triclinic In2O(AsO4) (space group #2), holes; r2SCAN with spin–orbit coupling; highest power factor over relaxation time (300 K) 13 ×10¹⁰ W/(m K² s); highest power factor over relaxation time (600 K) 22 ×10¹⁰ W/(m K² s); highest power factor over relaxation time (900 K) 25 ×10¹⁰ W/(m K² s)
cubic lanthanum trihydride, electrons; r2SCAN with spin–orbit coupling (remark: The undoped crystal's own electrons and holes change the coefficient by 10 μV/K or more up to 10¹⁹ per cm³ at 300 K, up to 10²⁰ at 600 K and up to 10²⁰ at 900 K, and the second set's often at heavier doping and lower temperature too. Those values, of which some even have their sign reversed, hang on the gap, and on giving electrons and holes the same relaxation time. r2SCAN usually makes a gap too narrow. HSE06 gives these bands a gap of 0.21 eV); highest power factor over relaxation time (300 K) 29 ×10¹⁰ W/(m K² s); highest power factor over relaxation time (600 K) 91 ×10¹⁰ W/(m K² s); highest power factor over relaxation time (900 K) 150 ×10¹⁰ W/(m K² s)